Computed values

Q: What does PET-OMAD-S (machine-learned potential) give for YNaAsBr in R3m (-1% biaxial strain parallel to (0001))?
A: The energy difference ΔE with respect to the unstrained lattice is 1.352 meV/atom and the mean biaxial stress (tension positive) is -0.850 GPa.